{"compound": "antiperovskite Ti3TlC", "method": "RPBE", "D(E) averaged from about 0.2 eV below to about 0.2 eV above E_F [states/eV per atom]": 0.794}
{"compound": "intermetallic CoFe3", "space_group": "P4/mmm, #123", "method": "GGA-PBEsol", "D(E) averaged from about 0.2 eV below to about 0.2 eV above E_F [states/eV per atom]": 0.648, "average band velocity magnitude at E_F [10⁵ m/s]": 3.238, "spin polarization near E_F [%]": -1.46, "largest local magnetic moment (spin contribution) [μB]": 2.528}
{"compound": "ZnAl2S4 (zinc thioaluminate)", "system": "two-dimensional (2D) nanosheet", "method": "LDA", "D(E) averaged from about 0.2 eV below to about 0.2 eV above E_F [states/eV per atom]": 0.166}
{"compound": "intermetallic CoAuAg2", "space_group": "Pmm2, #25", "system": "lattice parameters set to IrAuAg2 values", "method": "GGA-PBE", "D(E) averaged from about 0.2 eV below to about 0.2 eV above E_F [states/eV per atom]": 1.046, "spin polarization near E_F [%]": -73.85, "largest local magnetic moment (spin contribution) [μB]": 1.850}